DFT results

rearranged, initially bare monoclinic HfO2(001) surface in which 5.7 O atoms per nm² have each been replaced by 2 Cl, reaction O(surface) + Cl2(g) → 2 Cl(surface) + 1/2 O2(g), simulation cell with a 1.05 nm² cross-section parallel to the surface / rev-vdW-DF2//r2SCAN+rVV10 (remark: not checked against measurements; a rebuilt layer, which a real surface needn't reach) / integral reaction energy at this coverage, averaged from zero coverage: -0.51 eV
Si(110):H (one H per top Si atom) after 7.2 nm⁻² of the H is displaced by Cl, reaction H(surface) + HCl(g) → Cl(surface) + H2(g), simulation cell with a 1.25 nm² cross-section parallel to the surface / r2SCAN+rVV10 (remark: this method missed its lab check on metals) / integral reaction energy at this coverage, averaged from zero coverage: -0.72 eV / mean ΔE_rxn from 4.8 nm⁻² up to this coverage: -0.54 eV
rearranged OH-terminated amorphous InGaZnO4 with 1.7 OH/nm² replaced by F, reaction OH(surface) + 1/2 F2(g) → F(surface) + 1/2 O2(g) + 1/2 H2(g), simulation cell with a 1.16 nm² cross-section parallel to the surface / HSE06//r2SCAN+rVV10 (remark: not checked against measurements; one patch of a glass that a learned potential made) / integral reaction energy at this coverage, averaged from zero coverage: -0.71 eV
Br-covered Al(110) at a coverage of 4.4 Br atoms/nm², starting from the clean surface, reaction Br(g) → Br(surface), simulation cell with a 0.90 nm² cross-section parallel to the surface / RPBE//r2SCAN+rVV10 (remark: r2SCAN+rVV10 missed its lab check) / integral reaction energy at this coverage, averaged from zero coverage: -2.81 eV
initially bare bixbyite In2O3(111), after adsorbing 0.6 HCl per nm², reaction HCl(g) → HCl(surface, split or whole), 1.78 nm² cell / HSE06//r2SCAN+rVV10 (remark: not checked against measurements) / integral reaction energy at this coverage, averaged from zero coverage: -2.45 eV
Cl-covered Mo(110) at a coverage of 1.2 Cl atoms/nm², starting from the clean surface, reaction Cl(g) → Cl(surface), simulation cell with a 0.84 nm² cross-section parallel to the surface / r2SCAN+rVV10 (remark: this method missed its lab check) / integral reaction energy at this coverage, averaged from zero coverage: -4.58 eV
initially bare amorphous Al2O3 surface after substitution of 2 F for each of 2.7 O atoms per nm², reaction O(surface) + 2 HF(g) → 2 F(surface) + H2O(g), simulation cell with a 1.11 nm² cross-section parallel to the surface / rev-vdW-DF2//r2SCAN+rVV10 (remark: not checked against measurements; a rebuilt layer, which a real surface needn't reach; one patch of a glass that a learned potential made; the slab may be too thin) / integral reaction energy at this coverage, averaged from zero coverage: -2.37 eV / mean ΔE_rxn from 0.9 nm⁻² up to this coverage: -2.10 eV
initially bare Si0.5Ge0.5(100), with buckled dimers (p(2×2)), after adsorbing 1.6 Br per nm², reaction 1/2 Br2(g) → Br(surface), 1.23 nm² cell / HSE06//r2SCAN+rVV10 (remark: r2SCAN+rVV10 missed its lab check on metals; one random arrangement of the alloy) / integral reaction energy at this coverage, averaged from zero coverage: -2.01 eV
clean p(2×2)-reconstructed Ge(100) surface with asymmetric (buckled) dimers after uptake of 0.8 HBr/nm², reaction HBr(g) → HBr(surface, split or whole), simulation cell with a 1.28 nm² cross-section parallel to the surface / RPBE//r2SCAN+rVV10 (remark: r2SCAN+rVV10 missed its lab check on metals) / integral reaction energy at this coverage, averaged from zero coverage: -1.44 eV
rearranged form of amorphous Si3N4 with F and NH, after replacing 2.6 N per nm² by 3 F each, reaction N(surface) + 3/2 F2(g) → 3 F(surface) + 1/2 N2(g), simulation cell with a 1.16 nm² cross-section parallel to the surface / rev-vdW-DF2//r2SCAN+rVV10 (remark: not checked against measurements; a rebuilt layer, which a real surface needn't reach; its edge-sharing tetrahedra may be unusually reactive; one patch of a glass that a learned potential made) / integral reaction energy at this coverage, averaged from zero coverage: -11.11 eV
Br-covered Cu(110) at a coverage of 11.2 Br atoms/nm², starting from the clean surface, reaction 1/2 Br2(g) → Br(surface), simulation cell with a 0.72 nm² cross-section parallel to the surface / rev-vdW-DF2//r2SCAN+rVV10 (remark: r2SCAN+rVV10 missed its lab check; a rebuilt layer, which a real surface needn't reach) / integral reaction energy at this coverage, averaged from zero coverage: -1.49 eV / mean ΔE_rxn from 8.4 nm⁻² up to this coverage: -0.64 eV
AlN(10-10), with one F on each top Al and one H on each top N, after adsorbing 2.2 HF per nm², reaction HF(g) → HF(surface, split or whole), simulation cell with a 0.93 nm² cross-section parallel to the surface / rev-vdW-DF2//r2SCAN+rVV10 (remark: not checked against measurements; a rebuilt layer, which a real surface needn't reach) / integral reaction energy at this coverage, averaged from zero coverage: -0.93 eV / mean ΔE_rxn from 1.1 nm⁻² up to this coverage: -1.41 eV